PtPd (space group P-6m2) was studied in RPA@r²SCAN, where its E_f equals 0.0 eV/atom.
Within DFT (PBEsol), Ba4RhAsCl2 (space group P2/m) is found to have an E_f of -1.4 eV/atom.